crystal; symmetry; method; remark; magnetic moment [Bohr magnetons per atom]
kesterite Ag2ZnSnTe4; -; r2SCAN+rVV10; -; 0.00
Pd5Au2Sn; I4/mmm, No. 139; r2SCAN; -; 0.00
Y6Sb5; C2/m; r2SCAN; -; 0.00
K2SnAs2S6; P-3, No. 147; r2SCAN+rVV10; -; 0.00
SnMo6Se8 Chevrel phase; -; PBEsol; -; 0.00
V2Te3; R-3c, No. 167; r2SCAN+rVV10; -; 0.81
AgZn2GaSe4; I-42m, No. 121; r2SCAN; -; 0.00
Al2SiTe; I-42d, No. 122; r2SCAN+rVV10; -; 0.00
In2AlPS3; Cm, No. 8; r2SCAN+rVV10; -; 0.00
TiMnFe4; F-43m, No. 216; r2SCAN; -; 1.89
Co2SiO4; Pnma, No. 62; r2SCAN+U; -; 0.00
Ba2AgO3; Immm, No. 71; r2SCAN; -; 0.00
ZrNi4Sn; F-43m; r2SCAN; -; 0.11
Na8As2Te; Immm, No. 71; r2SCAN; -; 0.00
Ti4Zn3Al; Pmmm, No. 47; r2SCAN; -; 0.00
FeCo3Ge; R3m, No. 160; r2SCAN; -; 1.53
Cu2ZnSiTe4; I-4, No. 82; HSE06+D3; -; 0.00
K3MoF6; Fm-3m, No. 225; r2SCAN+U; the magnetic order is undecided; 0.30
Ba3GaGe3; Imm2, No. 44; r2SCAN; -; 0.00
ordered Mg0.5Hg0.5Te; I-42d, No. 122; r2SCAN; -; 0.00
YCoW2O8; P2, No. 3; r2SCAN+U; the magnetic order is undecided; 0.00
MgSn2O5; Cmcm; HSE06; -; 0.00
Tb11Ni4Zn9; Cmmm, No. 65; r2SCAN; 4f moments left out; 0.00
chalcopyrite ZnSiP2; I-42d; LAK; -; 0.00